Calculated properties

| Crystal | Symmetry | Case | Functional | Result |
|---|---|---|---|---|
| In2 S1 Sc2 | R-3m, #166 | - | r2SCAN+rVV10 | total magnetic moment per atom 0.00 μB per atom |
| Ca8 Sn2 Te9 | P-3m1, #164 | neutral Ca vacancy defect | r2SCAN | vacancy-induced change in total magnetic moment 0.00 Bohr magnetons |